Computed values

Calculations on TiMoReTe6 in No. 8 with r2SCAN+rVV10 yield a density of states within about 0.2 eV of the Fermi energy of 0.268 states/eV per atom.